Calculated properties

InPdTi (P63/mmc, No. 194), (10-10)-oriented surface, 4.0 Å film | HSE06 | work function 4.44 eV
CoB (I41/amd, No. 141), (110)-oriented surface, 5.2 Å film | r²SCAN+rVV10 | work function 5.37 eV
Co2MnTa (Fm-3m, No. 225), (110)-oriented surface, 6.2 Å film | HISS (remark: doubtful: the result may owe much to the strain of another method's geometry) | work function 4.76 eV
Ti5Se4 (I4/m, No. 87), (110)-oriented surface, 20.3 Å film | r²SCAN+SOC | work function 3.56 eV
rutile MoO2, (110)-oriented surface, 9.8 Å film | HSE06 | work function 4.40 eV; vs observed: MoO2 (P21/c): work function 5.9 eV (photoemission spectroscopy)
Zr6SnBi2 (P-62m), (10-10) surface, 6.7 Å film | r2SCAN | work function 3.74 eV
VNb2C2 (C2/m, No. 12), (001)-oriented surface, 16.5 Å film | r2SCAN | work function 3.21 eV
Nb2CSi (P63/mmc), (11-20) surface, 4.8 Å film | rev-vdW-DF2 | work function 4.31 eV